KLaS2 [R-3m]
functional: r2SCAN+rVV10 and r2SCAN
mean longitudinal optical phonon energy: 35 meV

CrMg2N4Sr [Pmn21]
functional: r2SCAN meta-GGA
mean longitudinal optical phonon energy: 70 meV

Ba6HfO8 [Fm-3m]
functional: r2SCAN meta-GGA
mean longitudinal optical phonon energy: 53 meV

AsSeSi [Pnna]
functional: r2SCAN+rVV10 and r2SCAN
mean longitudinal optical phonon energy: 24 meV

S [P3221]
functional: r2SCAN+rVV10 and r2SCAN
mean longitudinal optical phonon energy: 24 meV

ordered Cu3Ta0.5Nb0.5S4 [P-4m2]
functional: r2SCAN meta-GGA
mean longitudinal optical phonon energy: 50 meV

O5PtSe2 [C2/c]
functional: r2SCAN+rVV10 and r2SCAN
mean longitudinal optical phonon energy: 48 meV

MgSe2O5 [Pbcn]
functional: r2SCAN meta-GGA
mean longitudinal optical phonon energy: 61 meV

As2K2S6Sn [P-3]
functional: r2SCAN+rVV10 and r2SCAN
mean longitudinal optical phonon energy: 29 meV

CaCuScSe3 [P21/m]
functional: r2SCAN meta-GGA
mean longitudinal optical phonon energy: 31 meV

NaHoS2 [R-3m]
functional: r2SCAN meta-GGA
mean longitudinal optical phonon energy: 38 meV

Ag2MgS4Si [I-4]
functional: r2SCAN meta-GGA
mean longitudinal optical phonon energy: 40 meV

Au2CuPS4 [P1]
functional: r2SCAN meta-GGA
mean longitudinal optical phonon energy: 25 meV

InSe3Y [R3m]
functional: r2SCAN+rVV10 and r2SCAN
mean longitudinal optical phonon energy: 24 meV

SrGe3S4 [Pm]
functional: r2SCAN meta-GGA
mean longitudinal optical phonon energy: 26 meV

Mg2Cd3TeS4 [I-4m2]
functional: r2SCAN+rVV10 and r2SCAN
mean longitudinal optical phonon energy: 36 meV

K2GeSe3 [P-1]
functional: r2SCAN+rVV10 and r2SCAN
mean longitudinal optical phonon energy: 20 meV

BaLaCuSe3 [Pnma]
functional: r2SCAN+rVV10 and r2SCAN
mean longitudinal optical phonon energy: 22 meV

ordered WSe0.5S1.5 [P-6m2]
functional: r2SCAN+rVV10 and r2SCAN
mean longitudinal optical phonon energy: 34 meV

CdIn4P4S [R3m]
functional: r2SCAN+rVV10 and r2SCAN
mean longitudinal optical phonon energy: 39 meV

CaCuSe3Y [Cmcm]
functional: r2SCAN meta-GGA
mean longitudinal optical phonon energy: 27 meV

Au2CaO8Sr4 [I4/mmm]
functional: r2SCAN meta-GGA
mean longitudinal optical phonon energy: 40 meV

LaRhTe [F-43m]
functional: r2SCAN+rVV10 and r2SCAN
mean longitudinal optical phonon energy: 16 meV

rock-salt BaS [Fm-3m]
functional: r2SCAN+rVV10 and r2SCAN
mean longitudinal optical phonon energy: 32 meV

alpha-Li3Sb
functional: r2SCAN meta-GGA
mean longitudinal optical phonon energy: 36 meV

Li2CdSnS4 [Pmn21]
functional: r2SCAN meta-GGA
mean longitudinal optical phonon energy: 38 meV

LiP [P21/c]
functional: r2SCAN meta-GGA
mean longitudinal optical phonon energy: 40 meV

Cu2MoSe4 [I-42m]
functional: r2SCAN+rVV10 and r2SCAN
mean longitudinal optical phonon energy: 28 meV

AgHoSe2 [P212121]
functional: r2SCAN meta-GGA
mean longitudinal optical phonon energy: 23 meV

Ba2O6PtZr [Fm-3m]
functional: r2SCAN meta-GGA
mean longitudinal optical phonon energy: 63 meV

Lu2MgSe4 [Fd-3m]
functional: r2SCAN+rVV10 and r2SCAN
mean longitudinal optical phonon energy: 28 meV

Na4S4Sn [P-421c]
functional: r2SCAN meta-GGA
mean longitudinal optical phonon energy: 32 meV